crystal, space group, case, functional, remark, result
Al3Sc, #221, Sc-on-Al antisite, PBEsol + dilute-defect thermodynamics with r2SCAN vibrations, not checked against measurements, "log₁₀ of the thermal-equilibrium defect concentration per lattice site at 400 °C at exact stoichiometry -11.1; log10 of the equilibrium defect site fraction (per lattice site) at 400 °C, 0.2 at.% Al excess -20.3; log10 of the equilibrium defect site fraction (per lattice site) at 400 °C, 0.2 at.% Sc excess -2.7"
"SiMe3(OMe) adsorbed on Ir(111), with a quarter layer of O in fcc hollows (2×2)", -, 0.98 intact molecules per nm², rev-vdW-DF2, not checked against measurements; a bond of the surface opens, adsorption energy (negative if bound) -0.66 eV
amorphous In-Ga-Zn oxide (In:Ga:Zn = 1:3:2), -, "96 O atoms, defect-free, quenched sample 7", r2SCAN with semicore states, such values missed their lab check; a learned potential made the glass, ¹⁷O C_Q magnitude averaged over all sites 4.28 MHz; mean absolute value of C_Q (e²qQ/h) for ¹⁷O at the 70 sites bound to 3 metal centres 4.95 MHz; mean absolute value of C_Q (e²qQ/h) for ¹⁷O at the 25 sites bound to 4 metal centres 2.34 MHz
gas-phase ion-pair dissociation e⁻ + CoBr3 → CoBr2⁺ + Br⁻ + e⁻, -, -, ωB97M-V//ωB97X-D3(BJ), not checked against measurements; a ground state's spin is unsure, thermochemical threshold E_th(0 K) 8.25 eV